Simulation summary

1. monoclinic MgPb2SnS4 (C2/m, #12): PBEsol (remark: doubtful: the gap is so narrow that the bands may be inverted) hole conductivity effective mass (directional harmonic mean) 0.257 m₀
2. monoclinic Al2Ga2Se3STe2 (Pm, #6), periodic 2/2 multilayer: r²SCAN (remark: doubtful) hole conductivity effective mass (directional harmonic mean) 0.617 m₀
3. wurtzite MgS (P63mc): BLYP+U hole conductivity effective mass (directional harmonic mean) 0.783 m₀, modulus of rigidity (Hill average) 22.17 GPa, Hill Young's modulus E_H 58.21 GPa, elastic constant C11 84.10 GPa, elastic constant C12 40.49 GPa, elastic constant C13 33.31 GPa
4. monoclinic Mg2ZnCdSSe3 (Cm, #8), periodic 1/1 multilayer: r²SCAN hole conductivity effective mass (directional harmonic mean) 0.471 m₀